With r2SCAN on r2SCAN+rVV10 geometries, we obtain for an F atom (bonded to C, and to Hf of the surface) of intact adsorbed CF4 on fluorinated monoclinic HfO2(001), with 7.6 bridging F per nm² (coverage 0.95 per nm²) (remark: one of several forms of this termination; the surface is metastable, as it has a lower form) an initial-state Bader charge of F (no core hole) of -0.67 e, a final-state Bader charge of F, including the core-hole charge of 0.06 e and a number of electrons gained by the adsorbate on core-hole formation from Bader analysis, which overestimates the charge transfer of 0.06.

With r2SCAN on r2SCAN+rVV10 geometries, we obtain for an F atom (bonded to Al of the surface) of reacted BF3 (split into BF2 (on Al and N) and F (on Al)) on clean AlN(10-10) surface (coverage 1.08 per nm²) (remark: other products may be lower) an initial-state Bader charge of F (no core hole) of -0.86 e, a final-state Bader charge of F, including the core-hole charge of -0.01 e and a number of electrons gained by the adsorbate on core-hole formation from Bader analysis, which overestimates the charge transfer of 0.13.